DFT results

* ordered Ga0.5Al0.5P0.5Sb0.5 (space group P-4m2, no. 115): hybrid DFT (HSE06) calculated band-gap energy 1.03 eV
* Rb2InLaS4 (space group P2/m, no. 10): hybrid DFT (HSE06) calculated band-gap energy 2.18 eV
* CuAuAgIn (space group I-4m2), on the lattice of PdAuAgIn: AM05 calculated band-gap energy 0.00 eV
* Pd5ZnP (space group P4/mmm, no. 123): hybrid DFT (HSE06) calculated band-gap energy 0.00 eV
* Y6Al2C (space group Fm-3m): HSEsol calculated band-gap energy 0.00 eV
* ScNiAs (space group F-43m, no. 216): DFT (r2SCAN) calculated band-gap energy 0.56 eV
* Sr2TaNbO7 (space group Cm, no. 8), -4.5% biaxial strain in the (001) plane, other dimensions held: hybrid DFT (HSE06) calculated band-gap energy 5.90 eV
* KCaI2Br (space group P1, no. 1), +2% biaxial strain in the (001) plane: evGW0@r2SCAN calculated band-gap energy 6.49 eV
* ordered Sc2S0.5Se1.5Te (space group R3m, no. 160), on the lattice of In4SSe3Te2: HSE06+D3(BJ) calculated band-gap energy 1.39 eV
* SrRhGa3 (space group I4mm, no. 107): hybrid DFT (HSE06) calculated band-gap energy 0.00 eV
* ST12 germanium, +1.12% shear strain between [110] and [001]: hybrid DFT (HSE06) calculated band-gap energy 0.93 eV
* CaAl2Te4 (space group P4/nbm, no. 125), +1% biaxial strain in the (001) plane, other dimensions held: DFT (r2SCAN) calculated band-gap energy 1.74 eV
* ditungsten nitride (W2N) (space group Pnnm, no. 58), on the lattice of Nb2N: HISS+SOC calculated band-gap energy 0.00 eV
* Pd5Sn (space group C2/m, no. 12): hybrid DFT (HSE06) calculated band-gap energy 0.00 eV
* Mg4RhCu (space group P4/mmm, no. 123): WC calculated band-gap energy 0.00 eV
* CdIn4P4Se (space group R3m, no. 160): r2SCAN+D3(BJ)-ATM calculated band-gap energy 0.92 eV
* InGeSbSe4 (space group R3m, no. 160), +4.5% shear strain between [11-20] and [0001]: hybrid DFT (HSE06) calculated band-gap energy 0.22 eV
* AlSb3Nb4O16 (space group P1, no. 1): r2SCAN50+SOC (remark: doubtful: the cell isn't fully relaxed) calculated band-gap energy 6.00 eV
* 3R-cuprous aluminate, +2% uniaxial strain along [0001]: DFT (PBEsol) calculated band-gap energy 1.73 eV
* FrKF2 (space group R-3m, no. 166): hybrid DFT (HSE06) calculated band-gap energy 6.91 eV
* CsKBrI (space group R3m), +2% uniaxial strain along [0001]: DD-r2SCANH calculated band-gap energy 6.49 eV
* Zr2TiS6 (space group C2/m): hybrid DFT (HSE06) calculated band-gap energy 1.30 eV
* BaCaBiH (space group P-6m2, no. 187): hybrid DFT (HSE06) calculated band-gap energy 1.08 eV
* SrPbN2 (space group I-42d, no. 122): hybrid DFT (HSE06) calculated band-gap energy 1.21 eV